With r²SCAN+rVV10, we obtain for PbInPuCl6 in P-31c an n-type DOS effective mass of 17 m₀, a conduction-band effective DOS at 300 K of 1.7e+21 cm^-3, a splitting between the lowest CB and the next like-spin CB of 0.00 eV, an energy of the opposite-spin conduction band minimum above the CBM of 1.61 eV, a density-of-states mass md* for holes of 23 m₀ and a valence-band effective DOS at 300 K of 2.7e+21 cm^-3.